CrBr2Cl (C2/m, monoclinic) by r²SCAN+U+rVV10 -> enthalpy of formation -1.14 eV atom⁻¹
Ta3W4Mo2 (P-3m1, trigonal) by r²SCAN -> enthalpy of formation -0.08 eV atom⁻¹
AcZnPa2N5 (I4/mcm, tetragonal) by r²SCAN -> enthalpy of formation -1.49 eV atom⁻¹
Pd7Zn3 (C2/m, monoclinic) by r²SCAN -> enthalpy of formation -0.41 eV atom⁻¹
Fe6Ni2Pt (C2/m, monoclinic) by r²SCAN -> enthalpy of formation -0.10 eV atom⁻¹
RbTeSe (C2) by r²SCAN+rVV10 -> enthalpy of formation -0.75 eV atom⁻¹
Sc2Ni3Si5 (Ibam, orthorhombic) by r²SCAN -> enthalpy of formation -0.73 eV atom⁻¹
K4PuO5 (P-1, triclinic) by r²SCAN -> enthalpy of formation -2.20 eV atom⁻¹